DFT results

r2SCAN+rVV10 gives a neutral Cd-site vacancy in Cd1 Hg1 Mg2 Te4 (space group #121) (Cd-rich) a defect formation energy of 2.8 eV.
DFT (r2SCAN) predicts that Mg4HgS5 (space group I4/m) has a net moment of 0.0 μB per atom.
hybrid DFT (HSE06) gives Ag1 Cu1 Se2 (space group #138) a theoretical least direct gap of 1.63 eV and a theoretical band gap with spin-orbit coupling of 0.81 eV.
hybrid DFT (HSE06) gives Sr3LaNb3O12 (space group R3) a theoretical band gap of 4.8 eV.
r2SCAN+rVV10 predicts that shandite-type Rh₃Tl₂S₂ (0001) has a surface energy of 0.8 J/m².
DFT (r2SCAN) gives Ti6MoRh5 (space group Cmmm) an energy of formation of -0.8 eV per atom.
the study of a defect (r2SCAN, against HSE06's band edges, with one trapped carrier's self-interaction removed) gives Zn-site Ag in calcium zinc oxysulfide (space group #186) a defect's formation energy in mid-gap, under the growth that favours it of 0.99 eV.
DFT (r2SCAN) predicts that the (114) surface of VFe2B4 (space group Immm) has a work function of 4.5 eV.
hybrid DFT (HSE06) gives a neutral O-site vacancy in Ga1 Ge2 Na1 O6 (space group #15) (O-rich) a defect formation energy of 3.5 eV.
DFT (r2SCAN) predicts that FePtSb4 (space group P21/c) has a largest atomic moment of 1.62 μB, a magnetisation of 0.00 T, a size of the spin polarisation at Fermi level of 0.00 % and a lead of parallel spins over the best other order of -64 meV per magnetic atom.
DFT (r2SCAN) gives Ir1 La1 O4 (110) (space group #14) a work function of 5.5 eV.
DFT (r2SCAN) predicts that Ho2MgSi2 (space group P4/mbm) (remark: 4f moments left out) has a net moment of 0.0 μB per atom.
r2SCAN+rVV10 predicts that Ga1 La3 Se2 (space group #71) has a volume of 29 Å³ per atom.
DFT (r2SCAN) gives Tl16Hg7WTe16 (space group P1) a theoretical least direct gap of 0.61 eV.
DFT (r2SCAN) gives Ag5 Au4 Zn2 (205̄) (space group #12) a surface energy of 1.0 J/m².
hybrid DFT (HSE06) gives BaSbBr (space group P21/m) a theoretical band gap of 0.0 eV.
r2SCAN+U+rVV10 predicts that K3Na8Fe(NO3)2(SO4)6·6H2O (space group R-3) has a bulk modulus of 34 GPa.
DFT (r2SCAN) gives C1 Hf1 Ti1 (101) (space group #12) a surface energy of 2.0 J/m².
r2SCAN+rVV10 predicts that LaSeS5 (space group P1) has a shear modulus of 12 GPa and a Young's modulus of 29 GPa.
DFT (r2SCAN) gives Bi1 Lu1 O2 (011̄5) (space group #166) a surface energy of 0.8 J/m².
G0W0 from r2SCAN predicts that Mg3 Nb6 O11 (space group #164) has a theoretical band gap by G0W0 of 1.20 eV.
rev-vdW-DF2 predicts that Zr2TaTe6 (space group C2/m) has a density of 7.27 g/cm³, an energy above competing phases of 27 meV/atom and a states at Fermi level of 0.45 per eV per atom.
r2SCAN+rVV10 gives S8 Sn4 Tl1 (space group #12) a bulk modulus of 27 GPa.
DFT (r2SCAN) gives Cu2 S2 Se2 Sn1 Zn1 (101) (space group #42) (remark: may be polar) a surface energy of 0.5 J/m².